Formula & Symmetry & Method & E_f [eV per atom] \\
\hline
PbWS4 & I41/a & DFT-PBE & -0.44 \\